Simulation summary

Task: estimate the MACE-MPA-0 (machine-learned potential) result for the beryllium zinc telluride BeZnTe₂ [P3m1, trigonal].
Answer: atomic volume 26 Å³ per atom

Task: estimate the r2SCAN result for Sr4RhTaO8 [C2/m].
Answer: atomic volume 14 Å³ per atom